Compound & Symmetry & System & Functional & Remark & Result \\
\hline
ZnAgLa & P$\bar{6}$m2 & [11$\bar{2}$0] axis strained uniaxially by -1% & PBE & - & cell volume per atom 23.9 Å³/atom \\
Sr2TiNbO6 & P4/mmm & - & PBE & - & cell volume per atom 12.9 Å³/atom \\
ZrTi$_{2}$S$_{6}$ & P$\bar{3}$m1 & - & PBE+D3(BJ) & - & C$_{44}$ 16.80 GPa; Poisson's ratio (Voigt–Reuss–Hill average) 0.198 \\
hcp elemental magnesium & P6$_{3}$/mmc & +2% biaxial strain in (0001), no Poisson relaxation & EAM (force field) & - & wavenumber of the lowest-lying optical phonon at the Brillouin zone centre (negative if imaginary) 152.0 cm-1 \\
TiSi2O6 & C222 & - & mBJ & doubtful & harmonic mean of the directional hole effective masses 2.946 m₀ \\
NbWGeSi3 & Cm & at 2 GPa & r2SCAN & - & cell volume per atom 14.3 Å³/atom \\
VTiSi$_{2}$ & Pmmm & - & PBE & - & formation energy per atom -0.42 eV atom⁻¹ \\
MoNiPb$_{2}$O$_{6}$ & Fm$\bar{3}$m & - & PBE & - & maximum local spin moment 1.613 Bohr magnetons \\